DFT results

crystal	symmetry	theory	remark	energy of mixing from Pb2O3 and Sn2O3 in the R-3 structure [meV/atom]
SnPbO3	R3	PBEsol	doubtful: the cell and its end members may not have kept one structure	5.285